Calculated properties

Compound & Space group & Theory & Remark & Total magnetic moment per atom [μB/atom] \\
\hline
Nb6WBi & P4/nmm & DFT-r2SCAN & - & 0.0 \\
LaTiAs$_2$ & No. 57 & r2SCAN+rVV10 & the magnetic order is undecided & 0.0 \\